Simulation summary

Crystal  Symmetry  Case  Theory  Remark  Result
SnPt2S6  C2/m  -  DFT-LDA  -  conduction-band effective mass 0.56 mₑ
In4Al2PSb5  P3m1  +3% biaxial strain in the (0001) plane  GAM  without LO-TO splitting  highest optical phonon frequency at Γ 305 1/cm
thortveitite-type Sc2Si2O7  -  (001) biaxial strain, ε = -2.4%  r2SCAN meta-GGA  -  first-shell O bond distance (max.) 1.630 angstrom; strain perpendicular to the (001) plane 2.396 %
YZr2Al  P4/mmm  -  HSE12  -  theoretical electronic band gap 0.00 eV